r²SCAN+rVV10 gives CaY2ZrS6 (space group C2/m) a net moment of 0.00 μB per atom. DFT-r2SCAN gives LiAgMg3Ge2S8 (space group P-4) a net moment of 0.00 μB per atom. r²SCAN+U gives Mg10VO12 (space group C2) (remark: the magnetic order is undecided) a net moment of 0.04 μB per atom. DFT-r2SCAN predicts that ordered Sr1.5Ca0.5Pt (space group C2/m) has a net moment of 0.00 μB per atom. DFT-HSE06 predicts that Cs8NaLi3Ge12As4 (space group R3) has a net moment of 0.00 μB per atom. DFT-PBEsol predicts that Sr2Ge5N8 (space group Cc) has a net moment of 0.00 μB per atom. DFT-PBEsol predicts that Ba2Bi (space group I4/mmm) has a net moment of 0.00 μB per atom. DFT-r2SCAN predicts that Ti2VCrBC3 (space group Cmcm) has a net moment of 0.00 μB per atom. DFT-r2SCAN gives MgZn2AlN3 (space group R3m) a net moment of 0.00 μB per atom. DFT-r2SCAN predicts that Fe7Co11 (space group Cmmm) has a net moment of 2.28 μB per atom. DFT-r2SCAN predicts that ScHfZrCo3Si3 (space group Pna21) has a net moment of 0.00 μB per atom. HSE06+D3 gives B15PN16 (space group P6_3mc) a net moment of 0.00 μB per atom. DFT-r2SCAN predicts that Ti2NbB4 (space group Imm2) has a net moment of 0.00 μB per atom. DFT-r2SCAN gives ZnMo2O7 (space group P21) a net moment of 0.00 μB per atom. DFT-r2SCAN predicts that Ac3O4 (space group P-31m) has a net moment of 0.00 μB per atom. DFT-r2SCAN gives Zr3AuGa (space group P4_2nm) (remark: the magnetic order is undecided) a net moment of 0.15 μB per atom. r²SCAN+rVV10 gives Zn2NiWRe2O14 (space group P-31c) a net moment of 0.00 μB per atom. DFT-HSE06 predicts that CuBS2 (space group I-42d) has a net moment of 0.00 μB per atom. r²SCAN+rVV10 gives Ac3MgIr (space group Cmcm) a net moment of 0.00 μB per atom. DFT-HSE06 predicts that epsilon1-tricopper germanide (space group Pmmn) has a net moment of 0.00 μB per atom. r²SCAN+rVV10 gives Ni2SnBr6 (space group P-31c) a net moment of 0.00 μB per atom. r²SCAN+U gives Nd3Cu2GeTaTe4S3O28 (space group P1) (remark: 4f moments left out) a net moment of 0.00 μB per atom. DFT-r2SCAN predicts that Pd21PtGe8Te6 (space group Cm) has a net moment of 0.00 μB per atom. DFT-r2SCAN predicts that Ga4Ti7O16 (space group R-3m) (remark: the magnetic order is undecided) has a net moment of 0.04 μB per atom. r²SCAN+rVV10 predicts that Li2PtSb (space group F-43m) has a net moment of 0.00 μB per atom. DFT-r2SCAN predicts that LaSm2Co (space group Pnma) (remark: 4f moments left out) has a net moment of 0.07 μB per atom. DFT-r2SCAN gives LiRh7O12 (space group R3) (remark: the magnetic order is undecided) a net moment of 0.00 μB per atom. DFT-HSE06 predicts that Li2BaSrP2 (space group P-3m1) has a net moment of 0.00 μB per atom. optB86b-vdW gives Ge2SeS (space group P21/m) a net moment of 0.00 μB per atom. DFT-r2SCAN gives Cu2ZnMo2O8 (space group P2_1/c) a net moment of 0.00 μB per atom. DFT-PBEsol gives Mg4Cr3TiN8 (space group R-3m) a net moment of 0.00 μB per atom. r²SCAN+U predicts that MnHfO3 (space group R3c) has a net moment of 0.00 μB per atom.